Task: estimate the r²SCAN on HSE06 geometries result for an O self-interstitial (O_i) in alpha-Al2O3 (R-3c, no. 167) (charge +2, spin 1, about C1 symmetry, nucleus: O with 1 O at 1.33 Å and 3 Al at 1.88 to 2.18 Å, 1.33 Å from the atom with the most spin) (remark: a lower, rearranged state exists; the ground state is unsure).
Answer: ¹⁷O quadrupolar coupling constant CQ -15.0 MHz and spin density integrated over the atom's Voronoi cell 0.254 electrons

Q: What does r²SCAN on HSE06 geometries give for interstitial O in α-quartz SiO2 (P3221) (charge +1, spin 1/2, about C1 symmetry, nucleus: O with 1 O at 1.31 Å and 1 Si at 1.78 Å, with the most spin)?
A: The ¹⁷O quadrupolar coupling constant CQ is -13.9 MHz and the spin density integrated over the atom's Voronoi cell is 0.455 electrons.

Q: What does r²SCAN on HSE06 geometries give for a Ti-on-Hf substitution (TiHf) in baddeleyite-type HfO2 (charge +1, spin 1/2, about C1 symmetry, nucleus: O with 3 Hf at 2.03 to 2.18 Å, 2.76 Å from the atom with the most spin) (remark: the sign means little, as η is near 1)?
A: The ¹⁷O quadrupolar coupling constant CQ is -1.36 MHz.